amorphous multicomponent oxide with In, Ga and Zn cations in a mole ratio of 2:3:1, O atom (bonded to 2 In, 1 Ga and 1 Zn; 3.98 Å from the defect) at interstitial H (charge -1; as a hydroxyl; nearest metals Ga at 2.3 Å, Ga at 2.4 Å, Ga at 2.5 Å, In at 2.5 Å and In at 2.8 Å)
functional: LAK on r2SCAN geometries
remark: such values missed their lab check; a learned potential made the glass; it may ionize in a larger cell; metals trap two of the electrons, and in HSE06 such forms are almost never as stable as charge +1
quadrupole coupling C_Q of ¹⁷O: -3.22 MHz

the reaction Ru(acac)3* + H* → Ru(acac)2* + Hacac* on Ru(10-15), Hacac: acetylacetone (enol), acac: acetylacetonate
functional: harmonic transition-state theory on r2SCAN+rVV10//rev-vdW-DF2
remark: the same calculation in rev-vdW-DF2 missed its lab check on barriers; a lower path, on which other bonds change too, may exist; the barrier may be far too high, as the path may not begin at the reactant's lowest pose; only an estimate, as no saddle converged
log10 of the forward rate constant in s⁻¹ (200 °C, per site at unit coverages): -6.8
log10 of the forward rate constant in s⁻¹ (300 °C, per site at unit coverages): -3.3
log10 of the forward rate constant in s⁻¹ (400 °C, per site at unit coverages): -0.9
log10 of the backward rate constant in s⁻¹ (300 °C, per site at unit coverages): -12.0

gaseous MoSCl, name: chlorosulfidomolybdenum
functional: ωB97M-V without VV10//ωB97X-D3(BJ)
remark: not checked against measurements
mean static electronic polarizability: 12.1 Å³

Gd-substituted polar orthorhombic ZrO2 with Gd on 6.25% of cation sites and 1.56% of the O sites vacant to compensate it, lattice-matched to the polar phase's (001) plane under 0% biaxial strain, own minimum-energy orientation, cation disorder from a single Zr30Gd2O63 SQS
functional: r2SCAN+rVV10
volume per cation site: 34.40 Å³
mean in-plane stress (positive if tensile): 0.0 GPa

monoclinic HfO2, Rh interstitial (Rh_i), N↑ − N↓ equivalent to 1 μB at q = +4 and 0 μB at q = +3
functional: HSE06
remark: an unsure charge correction; the host also self-traps holes; such energies were too low in their lab check
vertical photoionization energy (hole release from charge +4): 1.02 eV

Mo(110) with a terrace O density of 8.0 per nm², etch step *MoO + *O → MoO2(g) (the Mo is an adatom, and takes O from the terrace), surface unit cell of 1.12 nm²
functional: RPBE//r2SCAN+rVV10
remark: not checked against measurements; the initial surface has a lower form; the open-shell product is less sure
reaction energy (to the separated products): 3.12 eV

hydrogen-terminated Si(001) 2×1 surface, band of the scissor of SiH2 bonded to two Si (2 modes per cell) at the reacting site before the step H* + H* → H2(g) (with one atom from each of two neighbouring top atoms that aren't dimerised (SiH-H and SiH-H); each site atom also has an outer H), 2.4 nm² supercell
functional: r2SCAN+rVV10
harmonic wavenumber (intensity-weighted mean): 912 cm-1
harmonic wavenumber with D in place of H: 658 cm-1

zinc-blende GaAs (space group F-43m), Cl on As's site, in its lowest form at each charge
functional: DD-r2SCAN
transition level above valence band (+2/0): 1.08 eV
pressure coefficient of the transition level's height above the valence band (+2/0): -31 meV/GPa
pressure coefficient of the transition level's depth below the conduction band (+2/0): 145 meV/GPa

3C-SiC, B–B complex (BC–BC), lowest-energy configuration for each charge state
functional: HSE06
remark: not checked against measurements
transition level above the valence band top at a hydrostatic volume change of -1.5% (+1/0): 0.089 eV
transition level above the valence band top at a hydrostatic volume change of +1.5% (+1/0): 0.090 eV
transition level above the valence band top at +1% strain under uniaxial stress along [110] in the most favourable orientation (+1/0): 0.078 eV

diamond-cubic Ge (Fd-3m) with 3.12% of its atoms replaced by Si (1.4×10²¹ cm⁻³), regularly spaced neutral dopants, constrained to the pristine r2SCAN cell, no SO coupling, CBM assigned to the L point
functional: r2SCAN
remark: the same calculation in HSE06 missed its lab check; the band edge that is followed isn't the host's outermost in this method
calculated change in the band gap on doping (between the host-like band edges): 0.026 eV

gas-phase reaction [MoI4]2 → 2 MoI4
functional: ωB97M-V//PBE0-D3(BJ)
remark: not checked against measurements; a ground state's spin is unsure
dissociation enthalpy at 298 K: 50.6 kJ/mol
Gibbs energy of reaction at 298 K and 1 bar: -1 kJ/mol
Gibbs energy of reaction at 500 K and 1 bar: -39 kJ/mol
Gibbs energy of reaction at 700 K and 1 bar: -77 kJ/mol

LaF3(0001), reaction La* + 3 F* + 3 HBr(g) → La vacancy + LaBr3(g) + 3 HF(g) at a top La atom (originally bonded to 9 F), surface unit cell of 1.33 nm²
functional: rev-vdW-DF2//r2SCAN+rVV10
remark: r2SCAN+rVV10 missed its lab check on which materials etch
overall reaction energy per atom removed: 5.55 eV

atomic fluorine on hydrogen-terminated germanium (111) with one hydrogen per top-layer germanium atom, coverage of 0.80 × 10¹⁴ cm⁻²
functional: r2SCAN+rVV10
remark: a self-trapped state could be lower; the gap nearly closes, so it's sensitive to the cell and method; at best metastable, as a reacted form is lower in r2SCAN+rVV10
net Bader charge on the adsorbate: -0.77 e
vacuum level shift on adsorption: 0.44 eV
magnitude of the adsorbate's Hirshfeld spin moment: 0.02 μB

first intermediate of aqueous Si-N bond cleavage by H2O, assisted by NH3, in SiF3-NHSiH3 (silicon nitride cluster model), 3 further explicit waters, etchant at 1 mol/L, associative path; at this point: adduct
functional: ωB97M-V/SMD//B3LYP-D4
Si-N Wiberg bond order (bond to the leaving group): 0.79
intrinsic atomic orbital charge on the central Si: 1.98 e
intrinsic atomic orbital charge on the leaving N: -1.20 e
Si-O Wiberg bond order (new bond): 0.42

gas-phase reaction Cr(acac)3 + NH3 → Cr(NH2)(acac)2 + Hacac, acac: acetylacetonato
functional: ωB97M-V//PBE0-D3(BJ)
remark: not checked against measurements; the saddle lies below the separated products; the barrier from the reactants' complex may be much higher
activation enthalpy at 298 K (one step, from separated reactants): 130.3 kJ/mol
Gibbs energy of activation at 298 K and 1 bar (one step, from separated reactants): 170 kJ/mol
Gibbs energy of activation at 500 K and 1 bar (one step, from separated reactants): 198 kJ/mol
Gibbs energy of activation at 700 K and 1 bar (one step, from separated reactants): 225 kJ/mol

α-quartz SiO2, P–C complex (PSi–CSi), lowest-energy configuration for each charge state
functional: HSE06
remark: not checked against measurements
lowest principal value of the elastic dipole (positive if it expands the crystal) (charge +1, Fermi level at the valence band top): -9.6 eV
middle principal value of the elastic dipole (positive if it expands the crystal) (charge +1, Fermi level at the valence band top): -8.4 eV
highest principal value of the elastic dipole (positive if it expands the crystal) (charge +1, Fermi level at the valence band top): 0.9 eV

α-Al2O3 (space group R-3c), Al-site Cu (CuAl), charge +1, spin 1/2, about C1 symmetry, nucleus: O with 3 Al at 1.87 to 1.99 Å and 1 Cu at 1.96 Å, 1.96 Å from the atom with the most spin
functional: r2SCAN on HSE06 geometries
quadrupole coupling eQVzz/h of ¹⁷O: -4.65 MHz
net spin on the atom (in its Voronoi cell): 0.116 electrons

O vacancy near the interface of SiO2 on 4H-SiC, polar (0001)/(000-1) faces, 5.2 Å into the amorphous SiO2 from interface 1, the Si face, (0001), of 4H-SiC against SiO2, total charge 0, reaction: Si-Si + HF → Si-F + H-Si
functional: r2SCAN+rVV10
remark: one path at one site in one model; not checked against measurements
energy of the initial state relative to the neutral site alone and HF in the gas: -0.42 eV
energy of the transition state relative to the neutral site alone and HF in the gas: 1.03 eV
energy of the final state relative to the neutral site alone and HF in the gas: -2.71 eV

am-InGaZnO4, O atom (bonded to 2 In and 2 Ga; 3.22 Å from the defect) at interstitial H (charge +1; as a hydroxyl; nearest metals Zn at 2.2 Å, In at 2.6 Å, Ga at 2.7 Å, In at 2.8 Å and Ga at 2.9 Å)
functional: LAK on r2SCAN geometries
remark: such values missed their lab check; a learned potential made the glass
quadrupole coupling C_Q of ¹⁷O: 3.03 MHz

the gas-phase reaction Sr(OH)2 → Sr(OH) + OH
functional: ωB97M(2)//PBE0-D3(BJ)
remark: not checked against measurements
bond dissociation enthalpy at 298 K: 428.7 kJ/mol

two-atom system of uncharged Sr and Ag in free space, lowest unrestricted SCF solution located
functional: scalar-relativistic r2SCAN
remark: spin-contaminated, so the true ground state's may differ
net number of unpaired spins (0.4 Å apart): 1

surface reaction NH3* + O* → NH2* + OH* on the Si-terminated (111) surface of C54 TiSi2
functional: harmonic transition-state theory on r2SCAN+rVV10//rev-vdW-DF2
remark: the same calculation in rev-vdW-DF2 missed its lab check on barriers
log10 of the forward rate constant in s⁻¹ (200 °C, per site at unit coverages): 6.4
log10 of the forward rate constant in s⁻¹ (300 °C, per site at unit coverages): 7.4
log10 of the forward rate constant in s⁻¹ (400 °C, per site at unit coverages): 8.1
log10 of the backward rate constant in s⁻¹ (300 °C, per site at unit coverages): 8.6

Si–H bond cleavage in the silicon cluster model SiH(SiH3)2-H by OH⁻ in aqueous solution, no further explicit waters, etchant at 1 mol/L, associative path
functional: ωB97M-V/C-PCM//B3LYP-D4
remark: this method missed its lab check; the change with temperature is unreliable; with so few waters the separated reactants lie too high, so the etchant seems too reactive
log10 of the Eyring rate per bond in s⁻¹ (80 °C, 1 mol/L of etchant): 7.0

one Ta atom on free-standing monolayer 1H-TaS2 with one Ta vacancy
functional: r2SCAN+rVV10 on rev-vdW-DF2 geometries
remark: this method missed its lab check; noisy, as this method makes the sheet falsely magnetic
binding energy (at its deepest site, against the free atom, positive if bound): 14.23 eV
energy relative to an adatom on the pristine sheet (at its deepest site): -7.28 eV

gas-phase dissociation Ru(EtCp)Et⁻ → Ru(EtCp)⁻ + C2H5
functional: ωB97M-V//ωB97X-D3(BJ)
remark: not checked against measurements; a ground state's spin is unsure
dissociation energy at 0 K: 3.16 eV

gas-phase dissociative ionization e⁻ + InBr3(thf) → InBr2(thf)⁺ + Br + 2 e⁻, thf: tetrahydrofuran
functional: ωB97M-V//ωB97X-D3(BJ)
remark: not checked against measurements
thermochemical threshold energy at 0 K: 9.97 eV

[Ce(H2PO4)(H2O)8]³⁺(aq), tricapped trigonal prismatic, singlet, ligand bound by 1 phosphoryl O, protonated at phosphoryl O ×2; ligand, in any protonation state: phosphate
functional: ωB97M-V/SMD//B3LYP-D4 with no outer waters
Wiberg bond order from Ce to the ligand's phosphoryl O: 0.88
lowest Wiberg bond order from Ce to water: 0.38
highest Wiberg bond order from Ce to water: 0.46

clean CoSi2(111) with the surface stacking sequence Si/Co/Si, surface Co atom (bonded to 7 Si, and to Si of the adsorbate; 0.5 Å below the adsorbate-free surface's top heavy atom) beside intact adsorbed SiCl2, coverage 0.91 × 10¹⁴ cm⁻²
functional: r2SCAN ΔSCF on r2SCAN+rVV10 geometries
remark: its lab check passed, but had no case like this; its calibration, in a metal, may not carry over
core-level Co 2p3/2 binding energy (from the Fermi level, calibrated to one measured line): 778.56 eV

amorphous multicomponent oxide with In, Ga and Zn cations in a mole ratio of 10:1:1, Zn atom (neighbours O at 1.90, 1.93, 1.93 and 2.01 Å; nearest metal In at 2.96 Å), non-defective cell, melt-quench realization 1
functional: r2SCAN
remark: not checked against measurements; a learned potential made the glass
initial-state Zn 1s binding-energy shift (relative to its element's mean in the defect-free film): -0.17 eV

the gas-phase ion-pair formation e⁻ + c-C4H7F → C4H6F⁺ (SMILES F[C]1CCC1) + H⁻ + e⁻, parent molecule: fluorocyclobutane
functional: CCSD(T)//ωB97X-D3(BJ)
remark: not checked against measurements
thermochemical threshold energy at 0 K: 10.60 eV

electron-induced heterolytic cleavage GeH2Br2 → GeH2Br⁺ + Br⁻ in the gas phase
functional: CCSD(T)//ωB97X-D3(BJ)
remark: not checked against measurements
thermochemical threshold energy at 0 K: 8.02 eV

third transition state in the aqueous cleavage of the Si-N bond of Si(NH2)3-NHSiH3 (a cluster model of silicon nitride) by HO2⁻ (keeping its O-O bond), 3 further explicit waters, etchant at 1 mol/L, associative path; at this point: Si-N breaks and H transfer
functional: B3LYP-D4/C-PCM
Si-N distance (bond to the leaving group): 2.323 Å
magnitude of the imaginary frequency: 516 cm-1